Q: What does HSE06+D3(BJ) give for SeS7 (P1) (remark: doubtful: it includes the strain energy of another functional's geometry)?
A: The formation energy from the elements is -0.06 eV per atom.

Task: estimate the SOGGA result for PtRh3Al4 (Im-3m).
Answer: formation energy from the elements -1.02 eV per atom

Task: estimate the BEEF-vdW result for GdPd2SiGe (Cmcm) (remark: doubtful: it includes the strain energy of another functional's geometry).
Answer: formation energy from the elements -0.79 eV per atom

Q: What does r²SCAN give for Ru5Ir4 intermetallic (I4/mmm)?
A: The formation energy from the elements is -0.01 eV per atom.

Q: What does r2SCAN+rVV10 give for Ir3Co4 (R-3m)?
A: The formation energy from the elements is 0.07 eV per atom.

Q: What does r²SCAN give for BaPd2Ag4 intermetallic (I4/mmm)?
A: The formation energy from the elements is -0.20 eV per atom.

Task: estimate the PBEsol result for LaRh2SbAs (P4/nmm).
Answer: formation energy from the elements -0.95 eV per atom

Task: estimate the optB88-vdW result for Ti2NbPd8 (C2/m) (remark: doubtful: it includes the strain energy of another functional's geometry).
Answer: formation energy from the elements -0.54 eV per atom

Q: What does SevenNet-0 (machine-learned potential) give for the barium calcium ruthenium oxide Ba2CaRuO6 (I4/m) (remark: not the ground state)?
A: The formation energy from the elements is -2.23 eV per atom.

Task: estimate the HSE06 result for La6P5S (C2/m) (remark: doubtful: it includes the strain energy of another functional's geometry).
Answer: formation energy from the elements -1.94 eV per atom

Q: What does r²SCAN give for Li5Sc3 (Cmmm)?
A: The formation energy from the elements is 0.23 eV per atom.

Q: What does LDA give for Hf2TiN2 (C2/m) (remark: doubtful: it includes the strain energy of another functional's geometry)?
A: The formation energy from the elements is -1.82 eV per atom.

Task: estimate the MACE-MPA-0 (machine-learned potential) result for Hf2Nb2TaTi3C8 (P1).
Answer: formation energy from the elements -0.83 eV per atom

Task: estimate the r²SCAN result for La2NiAgZn intermetallic (P2_1/m).
Answer: formation energy from the elements -0.32 eV per atom

Task: estimate the rVV10 result for a sheet of indium aluminum sulfide InAlS3 (Cmc2_1) (1 monolayer).
Answer: formation energy from the elements -0.90 eV per atom

Task: estimate the HSE06 result for Cs2Br2ClF3 (P3m1).
Answer: formation energy from the elements -1.66 eV per atom

Task: estimate the LDA result for Cs3RbGe2Cl6Br2 (Amm2) (remark: doubtful: it includes the strain energy of another functional's geometry).
Answer: formation energy from the elements -1.81 eV per atom

Task: estimate the r2SCAN+D3(BJ) result for a sheet of Hf4ZrS5Se5 (Cm) (1 layer).
Answer: formation energy from the elements -1.64 eV per atom

Q: What does MACE-MPA-0 (machine-learned potential) give for InGaAl10Sb2As10 (Fmm2)?
A: The formation energy from the elements is -0.40 eV per atom.

Q: What does PBEsol give for NiAg7Al8 (Pm-3m)?
A: The formation energy from the elements is -0.07 eV per atom.

Task: estimate the OFR2 result for PtCuAl6 intermetallic (Pmmm) (remark: doubtful: it includes the strain energy of another functional's geometry).
Answer: formation energy from the elements -0.29 eV per atom

Q: What does HSE06 give for Zr3Ti3Sn2Si (P-62m)?
A: The formation energy from the elements is -0.71 eV per atom.

Task: estimate the HSE06 result for the yttrium cobalt nickel telluride Y6CoNiTe2 (Pm).
Answer: formation energy from the elements -0.70 eV per atom

Q: What does PET-MAD-S 1.6+D3(BJ) (machine-learned potential) give for In8AsP2Sb5 (Cm)?
A: The formation energy from the elements is -0.23 eV per atom.

Q: What does r²SCAN give for Ag6Ga4Al2Se9S3 (P1)?
A: The formation energy from the elements is -0.64 eV per atom.

Task: estimate the PBEsol result for Nb2CrFe3 intermetallic (R-3m).
Answer: formation energy from the elements -0.17 eV per atom

Q: What does optPBE-vdW give for CuAg3Hg2Si2S8 (P1) (remark: doubtful: it includes the strain energy of another functional's geometry)?
A: The formation energy from the elements is -0.41 eV per atom.

Task: estimate the HSE06 result for the calcium silver tin silicide Ca3Ag6Sn5Si (Fmm2).
Answer: formation energy from the elements -0.28 eV per atom

Task: estimate the rev-vdW-DF2 result for Ta8SeS3 (I4mm).
Answer: formation energy from the elements -0.61 eV per atom

Q: What does BEEF-vdW give for the cesium potassium sodium sulfide Cs6KNaS4 (I-42m)?
A: The formation energy from the elements is -1.04 eV per atom.

Q: What does LDA give for YAlCO (R-3m) (remark: doubtful: it includes the strain energy of another functional's geometry)?
A: The formation energy from the elements is -1.81 eV per atom.

Task: estimate the r²SCAN result for Co4W2Si3Ge (Amm2).
Answer: formation energy from the elements 0.05 eV per atom